Task: estimate the SOGGA11 result for a neutral O interstitial in Hg5O4Cl2 (Ibam) (44-atom cell).
Answer: computed largest E<sub>g</sub> near the Fermi energy 0.790 eV and computed energy gap between occupied and unoccupied states 0.790 eV

Task: estimate the LDA result for ThSi2-type yttrium disilicide (I4<sub>1</sub>/amd, no. 141).
Answer: DOS near E<sub>F</sub> (about ±0.4 eV) 0.456 states/eV per atom

Q: What does HSE give for the neutral K vacancy (V<sub>K</sub>) (6-fold site) in K<sub>2</sub>SnSeTe (P-1, no. 2) (30-site supercell, all Δμ = 0 relative to the elemental phases) (remark: doubtful: it includes the strain energy of another functional's geometry)?
A: The formation enthalpy is 2.29 eV.

Task: estimate the HSE result for Al substituting for Cu in CuO (I4/m) (1 in 16).
Answer: DOS near E<sub>F</sub> (about ±0.4 eV) 0.354 states/eV per atom

Task: estimate the HSE result for the (110) facet of ZrNiCuAl intermetallic (F-43m, no. 216) (8.6 Å thick film).
Answer: workfunction 3.93 eV

Q: What does vdW-DF-cx give for neutral In on the Te site (In<sub>Te</sub>) (next to 2 In, 1 La and 3 Sr) in strontium lanthanum indium telluride Sr<sub>2</sub>LaInTe<sub>4</sub> (P2/m, no. 10) (32-site supercell, all Δμ = 0 relative to the elemental phases) (remark: doubtful: it includes the strain energy of another functional's geometry)?
A: The formation enthalpy is 3.58 eV.

Q: What does r²SCAN give for Hf substituting for Sc in MgSc2Ir (Fm-3m) (1 in 16)?
A: The ΔE<sub>sub</sub> is 0.17 eV.

Task: estimate the MACE-MPA-0 (machine-learned potential) result for HfNbCSn (P6<sub>3</sub>mc, no. 186) (remark: without LO-TO splitting).
Answer: highest-frequency Γ mode without LO–TO splitting 489 1/cm